Calculated properties

rhombohedral CdSe (space group R3m), neutral cadmium-site vacancy (site 3 of 3), 24-atom simulation cell by DFT (LDA) (remark: doubtful: the moment doesn't fit the electron count, so bands are partly filled on this k-mesh) → total spin magnetic moment of the cell 0.663 μB, maximum spin magnetic moment on a single atom 0.076 μB
triclinic RbCrCl<sub>3</sub> (space group P-1), neutral native chlorine interstitial, 30-atom simulation cell by GAM (remark: not the ground state) → total spin magnetic moment of the cell 23 μB, maximum spin magnetic moment on a single atom 3.757 μB
rhombohedral Ca<sub>3</sub>Co<sub>2</sub>O<sub>6</sub> (space group R-3c), manganese substituting for cobalt (site 1 of 2), substitution level 1/8 by BLYP → total spin magnetic moment of the cell 14 μB, maximum spin magnetic moment on a single atom 2.673 μB
21R-SiC (space group R3m), S substituting for C (site 6 of 7), 4.76% S by DFT-r2SCAN (remark: doubtful) → total spin magnetic moment of the cell 0.249 μB, maximum spin magnetic moment on a single atom 0.022 μB
orthorhombic In<sub>2</sub>MnTeO<sub>8</sub> (space group Cmmm), thallium substituting for indium, with 12.5% thallium by DFT-PBEsol → total spin magnetic moment of the cell 12 μB, maximum spin magnetic moment on a single atom 2.503 μB
monoclinic InGa<sub>4</sub>NAs<sub>4</sub> (space group Cm), neutral gallium-site vacancy (site 3 of 4), 30-atom simulation cell by B3PW91 (remark: doubtful: the moment doesn't fit the electron count, so bands are partly filled on this k-mesh) → total spin magnetic moment of the cell 1.5 μB, maximum spin magnetic moment on a single atom 0.089 μB
cubic MnAl (space group Pm-3m), rhodium substituting for aluminum, substitution level 1/16 by DFT-r2SCAN (remark: doubtful) → total spin magnetic moment of the cell 54.18 μB
hcp Co, aluminum substitutional, substitution level 1/36 by DFT-PBEsol (remark: doubtful) → total spin magnetic moment of the cell 54.13 μB
SnI2O6F2 (space group P21), neutral I vacancy (site 2 of 2), 44-atom cell by rVV10 → total spin magnetic moment of the cell 1 μB, maximum spin magnetic moment on a single atom 0.308 μB
GaNbO4 (space group I-4), Ge substituting for Ga, 1 in 4 by DFT (LDA) → total spin magnetic moment of the cell 1 μB, maximum spin magnetic moment on a single atom 0.205 μB
zircon LuVO<sub>4</sub>, phosphorus substituting for oxygen, substitution level 1/24 by DFT-r2SCAN → total spin magnetic moment of the cell 1 μB, maximum spin magnetic moment on a single atom 0.362 μB
alpha-PbO2-type SnO2 (space group Pbcn), Y substituting for Sn, 1 in 8 by DFT-r2SCAN → total spin magnetic moment of the cell 1 μB, maximum spin magnetic moment on a single atom 0.184 μB
6H-perovskite Ba<sub>3</sub>CaRu<sub>2</sub>O<sub>9</sub>, chlorine substituting for oxygen (next to 1 Ru), substitution level 1/18 by DFT-r2SCAN (remark: not the ground state; doubtful: the moment doesn't fit the electron count, so bands are partly filled on this k-mesh) → total spin magnetic moment of the cell 7.198 μB, maximum spin magnetic moment on a single atom 1.476 μB
cubic Mg<sub>4</sub>HfSnO<sub>8</sub> (space group F-43m), neutral magnesium-site vacancy, 28-atom simulation cell by DFT-PBEsol → total spin magnetic moment of the cell 2 μB, maximum spin magnetic moment on a single atom 0.350 μB
tetragonal Cd<sub>2</sub>Hg<sub>2</sub>ZnS<sub>5</sub> (space group I-4m2), arsenic substituting for sulfur (next to 2 Hg and 2 Zn), with 20% arsenic by DFT-r2SCAN (remark: doubtful) → total spin magnetic moment of the cell 0.311 μB, maximum spin magnetic moment on a single atom 0.141 μB
CaLa2Se4 (space group P2/m), neutral Ca-on-La antisite (site 1 of 2), 28-atom cell by r2SCAN0 (remark: doubtful) → total spin magnetic moment of the cell 0.000 μB, maximum spin magnetic moment on a single atom 0.000 μB
monoclinic BaLaAgS<sub>3</sub> (space group P2<sub>1</sub>/m), neutral sulfur-on-silver antisite defect, 24-atom simulation cell by MS0 → total spin magnetic moment of the cell 0.998 μB, maximum spin magnetic moment on a single atom 0.245 μB
beta-AgGaO<sub>2</sub>, cadmium substituting for gallium, substitution level 1/8 by DFT-r2SCAN (remark: doubtful) → total spin magnetic moment of the cell 1 μB
ScAgSnS4 (space group Imma), Bi substituting for Sn, 1 in 4 by DFT-PBEsol (remark: doubtful) → total spin magnetic moment of the cell 0.178 μB, maximum spin magnetic moment on a single atom 0.019 μB
trigonal Pb<sub>3</sub>Hf<sub>2</sub>SnO<sub>9</sub> (space group P3m1), neutral hafnium-site vacancy (site 2 of 2), 30-atom simulation cell by DFT-r2SCAN (remark: doubtful: the moment doesn't fit the electron count, so bands are partly filled on this k-mesh) → total spin magnetic moment of the cell 2.875 μB, maximum spin magnetic moment on a single atom 0.813 μB
zinc blende InN, silver substituting for indium, substitution level 1/16 by v2-sregTM → total spin magnetic moment of the cell 2.074 μB, maximum spin magnetic moment on a single atom 0.367 μB
triclinic NiBiAsO<sub>5</sub> (space group P-1), neutral bismuth-site vacancy, 32-atom simulation cell by DFT-r2SCAN (remark: doubtful) → total spin magnetic moment of the cell 7 μB, maximum spin magnetic moment on a single atom 1.839 μB
Zn<sub>2</sub>SiO<sub>4</sub>-V (space group Imma), manganese substituting for silicon, substitution level 1/4 by r2SCAN-L → total spin magnetic moment of the cell 3 μB, maximum spin magnetic moment on a single atom 2.582 μB
FeSi-type RuSi (space group P213), Cr substituting for Ru, 1 in 16 by DFT-PBEsol → total spin magnetic moment of the cell 2 μB, maximum spin magnetic moment on a single atom 1.532 μB